First-principles data

When [PtI(H2O)3]+ (solvent: water) (square planar, singlet) is calculated with ωB97M-V/SMD//B3LYP-D4 with no outer waters, the Wiberg bond order of the Pt–I bond is 0.68, the minimum platinum–water Wiberg bond index is 0.24 and the max Wiberg BO for Pt–aqua bonds is 0.37.